With r²SCAN+rVV10, we obtain for a (031) slab of Sr₂CaF₆ (Immm) an E_surf of 0.6 J m-2.